When the reaction Mo(NtBu)2(NMe2)2 → Mo(NtBu)2(NMe2)* + NMe2* (Mo(NtBu)2(NMe2)2 = bis(tert-butylimido)bis(dimethylamido)molybdenum) at a full inhibitor layer of ethanol (bound by EtOH → C2H5O* + ½ H2; 5.9 per nm²), less one molecule per cell, on bare Mo(110) surface (1.54 nm² cell, gas at 10 Pa) is calculated with transition-state theory on rev-vdW-DF2//r2SCAN+rVV10 (remark: not checked against measurements; a lower path may exist; a product has no bond to the surface, and might desorb; from a constrained structure, not a true saddle; the inhibitors move aside, over an unknown barrier; the reference layer relaxed to a lower form; with estimated vibrations), the lg(k_rev/s⁻¹), T = 250 °C is -2.5.

We ran transition-state theory on optB88-vdW//r2SCAN+rVV10 on the reaction Hf(NMe2)4 → C8H23HfN4* + H* (by C-H scission; Hf(NMe2)4 = tetrakis(dimethylamido)hafnium) at a full inhibitor layer of hexafluoroacetylacetone (enol) (bound by Hhfac → C5HO2F6* + ½ H2; 2.0 per nm²) on bare W(110) surface (1.48 nm² cell, gas at 10 Pa) (remark: not checked against measurements; a product has no bond to the surface, and might desorb; the inhibitors move aside, over an unknown barrier; with estimated vibrations) and found that its lg(k_rev/s⁻¹), T = 250 °C is 3.8.

When the reaction O-H* + MoCp2H2 → O-MoH(C5H5)2* + H2 (MoCp2H2 = bis(cyclopentadienyl)dihydridomolybdenum) on amorphous SiO2 surface with an OH density of 4.1 nm⁻² (1.45 nm² cell, gas at 10 Pa) is calculated with transition-state theory on ωB97M-V//r2SCAN+rVV10 (remark: r2SCAN+rVV10 missed its lab check on sticking probabilities; a higher saddle may lie on the way; one patch of a glass that a learned potential made; the reference surface relaxed to a lower form; the slab has a lower form; the surface rearranged as it relaxed), the lg(k_rev/s⁻¹), T = 250 °C is -0.8 and the log10 of the fraction of impinging molecules that react at 250 °C is -6.8.

When the reaction O-H* + MoO2Cl2 → O-MoO2Cl* + HCl at a full inhibitor layer of CF3COOH (bound by CF3COOH + OH* → C2O2F3* + H2O; 3.6 per nm²) on amorphous Al2O3 surface with an OH density of 7.2 nm⁻² (1.11 nm² cell, gas at 10 Pa) is calculated with transition-state theory on ωB97M-V//r2SCAN+rVV10 (remark: not checked against measurements; an unconfirmed saddle; one patch of a glass that a learned potential made; other bonds change too; the slab has a lower form; with estimated vibrations), the lg(k_rev/s⁻¹), T = 400 °C is 7.0.

When the reaction [C2H3O2]* + HfCp2Cl2 → Cl* + [C2H3O2]Hf(C5H5)2Cl* (HfCp2Cl2 = dichlorobis(cyclopentadienyl)hafnium) at a full inhibitor layer of acetic acid (bound by AcOH + OH* → C2H3O2* + H2O; 6.7 per nm²) on amorphous HfO2 surface with an OH density of 6.7 nm⁻² (1.19 nm² cell, gas at 10 Pa) is calculated with transition-state theory on r2SCAN+rVV10 (remark: not checked against measurements; a higher saddle may lie on the way; an unconfirmed saddle; in the adsorbed product the ligand only bridges to the surface; one patch of a glass that a learned potential made; with estimated vibrations), the lg(k_rev/s⁻¹), T = 250 °C is 10.6.

We ran transition-state theory on optB88-vdW//r2SCAN+rVV10 on the reaction HfCp(NMe2)3 → C11H22HfN3* + H* (by C-H scission; HfCp(NMe2)3 = (cyclopentadienyl)tris(dimethylamido)hafnium) at a full inhibitor layer of C6H6 (bound by C6H6 → C6H6*; 2.5 per nm²) on bare Ru(0001) surface (1.57 nm² cell, gas at 10 Pa) (remark: not checked against measurements; includes a rearrangement of the surface; the inhibitors move aside, over an unknown barrier; with estimated vibrations) and found that its lg(k_rev/s⁻¹), T = 250 °C is 7.2.

When the reaction MoCl5 → MoCl4* + Cl* at a full inhibitor layer of 1,2,4-triazole (bound by triazole → C2H2N3* + ½ H2; 5.6 per nm²), less one molecule per cell, on bare TiN(100) (1.78 nm² cell, gas at 10 Pa) is calculated with transition-state theory on r2SCAN+rVV10 (remark: not checked against measurements; from a constrained structure, not a true saddle; with estimated vibrations), the lg(k_rev/s⁻¹), T = 400 °C is 12.2 and the log10 of the forward rate per site in s⁻¹ at 400 °C, ignoring the reverse reaction is 4.1.

We ran transition-state theory on r2SCAN+rVV10 on the reaction O-H* + Ru(EtCp)2 → O-Ru(EtCp)* + EtCpH (Ru(EtCp)2 = bis(ethylcyclopentadienyl)ruthenium) at a full inhibitor layer of butanethiol (bound by BuSH + OH* → C4H9S* + H2O; 3.0 per nm²), less one molecule per cell, on hydroxylated m-ZrO2(-111), bridging OH coverage 4.5 nm⁻² (1.33 nm² cell, gas at 10 Pa) (remark: not checked against measurements; from a constrained structure, not a true saddle; other bonds change too; with estimated vibrations) and found that its lg(k_rev/s⁻¹), T = 250 °C is 11.8.